Q: What does PBEsol give for LaSi2Y [Pmc21]?
A: The volume per atom is 23.0 Å³ per atom.

Q: What does r²SCAN+D3(BJ)-ATM give for HfO6ScTa [P42nm]?
A: The calculated lowest direct band-gap energy E_dir is 4.041 eV.

Q: What does PBEsol+DMFT give for HgMg3Mn2S6 [P3m1] (remark: not the ground state)?
A: The largest persistent d-electron local moment in the paramagnet is 4.806 μB and the largest equal-time local magnetic moment of any d shell is 4.826 μB.

Task: estimate the r2SCAN result for Al5AsSb4 [R3m].
Answer: volume per atom 28.1 Å³ per atom

Task: estimate the HSE06 result for Ir2RhTa3Zr6 [Cmmm] (ε_biax = +0.75% in the (100) plane).
Answer: calculated energy gap 0.00 eV

Task: estimate the HSE06 result for AsBi4Ga4In [R3m].
Answer: calculated energy gap 0.00 eV

Q: What does r2SCAN give for RbSi [P-62m]?
A: The ε(0) is 7.8.

Task: estimate the HSE06 result for CuIrSc2 [Fm-3m] (ε_biax = +0.8% in the (110) plane).
Answer: lowest zone-center optical phonon frequency (negative if imaginary) 101.0 1/cm

Q: What does PET-OMat-S (machine-learned potential) give for CoPt3 [C2/m]?
A: The heat of formation is -0.05 eV/atom.

Q: What does EAM (force field) give for TiTa4 [R-3m] (-1.2% biaxial strain in the (0001) plane)?
A: The volume per atom is 17.7 Å³ per atom.

Q: What does PBEsol give for SrAl4O7 [C2/c] (-1% uniaxial strain along [010])?
A: The ε(0) is 8.1.

Task: estimate the SG4 result for AlIn2O6Sc [C2/m].
Answer: harmonic mean of the directional hole effective masses 1.226 m₀

Q: What does HSE06 give for Al2GaIn3Sb6 [Cm] (remark: doubtful: it includes the strain energy of another functional's geometry)?
A: The E_mix (ref. Ga2AlSb3 and In2AlSb3, both Cm) is -0.081 meV per atom.

Task: estimate the rVV10 result for S3Sb2Y4 [P-3m1].
Answer: lowest zone-center optical phonon frequency (negative if imaginary) 35.25 1/cm

Q: What does r2SCAN give for TaSi2C3 [Imm2]?
A: The near-Fermi-level density of states (DOS, window half-width ≈ 0.2 eV) is 0.325 states/eV per atom.

Task: estimate the HSE12s result for BeCd3Se2Te2 [Pmm2].
Answer: calculated energy gap 1.59 eV

Task: estimate the r2SCAN result for Cu3S2TaTe2 [Cmm2] (ε_[010] = +1.5%, uniaxial).
Answer: a 7.953 Å, cell length b 8.422 Å, lattice parameter c 5.677 Å, ρ 6.033 g/cm^3, mean nearest-neighbor separation 2.396 Å and shortest S–neighbor distance in the first coordination shell 2.305 Å

Task: estimate the PBEsol result for CdO8Sn2Zn3 [R-3m].
Answer: volume per atom 12.1 Å³ per atom

Task: estimate the vdW-DF3-opt1 result for TlCdFI2 [P21/m].
Answer: heat of formation -1.27 eV/atom

Q: What does r2SCAN give for NbO5V [Pmn21]?
A: The distance from vanadium to the furthest atom in its first coordination sphere is 1.749 Å.

Q: What does vdW-DF2 give for AsTa [I41md] ([001]–[110] shear strain: +4.5%)?
A: The lowest zone-center optical phonon frequency (negative if imaginary) is 107.3 1/cm.

Task: estimate the PBEsol result for HgKNaTe2 [I-4m2].
Answer: C44 2.03 GPa and Poisson's ratio ν_H in the Hill approximation 0.367

Q: What does optB88-vdW give for Pb3Hg2Se5 [R3m]?
A: The volume per atom is 36.8 Å³ per atom.

Task: estimate the SOGGA result for Rb2CdF2I2 [I4/mmm] (remark: without LO-TO splitting).
Answer: highest phonon wavenumber at q = 0 (without LO–TO splitting) 217 1/cm

Q: What does HSE06 give for Y2ScCu3O6 [C2/m]?
A: The highest Γ-point phonon frequency of the simulation cell is 683.8 1/cm and the E_mix (ref. ScCuO2 and YCuO2, both R-3m) is 11.87 meV per atom.

Q: What does MS2 give for Al2GaP2Sb [I-4m2]?
A: The heat of formation is -0.40 eV/atom.

Task: estimate the AM05 result for Hf2Mn3Ir [R-3m] (remark: not the ground state).
Answer: total magnetic moment per atom 0.92 μ_B/atom

Q: What does r²SCAN+D4 give for Ag3O4P [P-3m1] (uniaxial [11-20] strain of +1%, laterally clamped)?
A: The strain energy E_s is 0.615 meV per atom and the uniaxial stress (+ tensile, − compressive) is 1.431 GPa.

Task: estimate the PET-OMat-S (machine-learned potential) result for AgAs2Ga3Te2 [P-4m2] (remark: without LO-TO splitting).
Answer: highest phonon wavenumber at q = 0 (without LO–TO splitting) 244 1/cm

Task: estimate the HSE06 result for scheelite GeO4Zr (+1.6% (100) biaxial strain, out-of-plane dimension fixed).
Answer: mean nearest-neighbor separation 1.840 Å, shortest O–neighbor distance in the first coordination shell 1.779 Å and distance from oxygen to the furthest atom in its first coordination sphere 1.780 Å

Task: estimate the HSE06 result for TiZr2 [I4/mmm].
Answer: volume per atom 21.0 Å³ per atom

Q: What does PBEsol give for CaPdTe [P-6m2]?
A: The near-Fermi-level density of states (DOS, window half-width ≈ 0.2 eV) is 0.231 states/eV per atom, the Fermi-surface average of v_F is 4.242 10⁵ m/s, the Hill-averaged shear modulus G_H is 22.66 GPa, the Young's modulus (Voigt–Reuss–Hill average) is 61.02 GPa, the C11 is 136.7 GPa and the C12 is 99.32 GPa.